Calculated properties

## Ir(111) (clean surface), intact adsorbed hexafluorobutadiene, coverage 0.98 per nm²
r²SCAN on r²SCAN+rVV10 geometries results
post-adsorption work function φ: 6.40 eV

## H/Ru(0001) (1 ML, fcc hollow), reacted SiI4 (split into I3Si (on Ru) and I (on Ru)), coverage 0.99 per nm²
r²SCAN on r²SCAN+rVV10 geometries results
remark: other products may be lower
post-adsorption work function φ: 5.22 eV